{"compound": "otherwise H-covered Si(111)", "system": "band of the bend of SiH bonded to three Si (4 modes per cell) at the reacting site before the step SiH2Cl2(g) → SiHCl2* + H* (at two neighbouring top atoms (bare Si and bare Si)), 1.2 nm² cell", "method": "PBEsol", "remark": "not checked against measurements", "IR intensity per cell from the dynamic dipole normal to the surface [km/mol]": 0.0}